First-principles data

Task: estimate the DFT-HSE06 result for SrP₈ [P1̄].
Answer: computed electronic band gap 1.34 eV

Q: What does DFT-r2SCAN give for rock-salt MgS [Fm-3m]?
A: The computed electronic band gap is 3.46 eV.

Task: estimate the DFT-HSE06 result for Ag2CdSiTeSe3 [Pc].
Answer: computed electronic band gap 1.67 eV

Task: estimate the r²SCAN+U result for NiC2O4 [P21/c].
Answer: computed electronic band gap 3.81 eV